At the AFQMC on cohesion (with the RPA's size correction) level, tetragonal LiYO2 in P4/nmm shows an E_coh (AFQMC) of 5.91 eV/atom and a relative correlation contribution to the cohesive energy of 31 %. According to AFQMC on cohesion (with the RPA's size correction), Ba2Sr(PO4)2 in R-3m has an E_coh (AFQMC) of 5.816 eV/atom and a relative correlation contribution to the cohesive energy of 34 %.